First-principles data

Ru (P63/mmc), cleavage through a sheet of Co on Ru sites in the (0001) plane, 5.26 Co per nm² or 1 per 3 primitive cells of the plane, neutral cell, cut between atomic planes 2.13 Å apart | r²SCAN (remark: this method missed its lab check) | E_seg per Co atom (bulk → relaxed cleavage surface, negative values weaken cohesion): -0.43 eV | relative shift of the relaxed separation work from the pure-crystal value: -6.3 %